We ran rev-vdW-DF2 on the band of the O-H stretch of OH bonded to Ru (one mode per cell) at the reacting site after the step O-Ru(C5H5)* + H2O → O-Ru(OH)* + CpH (earlier: RuCp2 binds at O-H and loses Cp as CpH) on (101) surface of α-cristobalite SiO2 with 4.9 Q³ silanols/nm² (cell area 1.6 nm²) (remark: such values missed their lab check in r2SCAN+rVV10; the product may have lower forms) and found that its ν̃_harm is 3588 cm⁻¹.